fluorinated monoclinic HfO2(-111), with 18.3 F per nm², surface Hf atom (bonded to 5 F and 2 O, and to O of the adsorbate; 1.2 Å below the adsorbate-free surface's top heavy atom) beside adsorbed atomic O, coverage 0.76 per nm²
functional: PBEsol ΔSCF on r2SCAN+rVV10 geometries
remark: its lab check passed, but had no case like this; the surface is metastable, as it has a lower form; a bond of the surface opens; less sure for a transition metal in a compound
core-level Hf 4f7/2 binding-energy shift (relative to the substrate's own line): 1.46 eV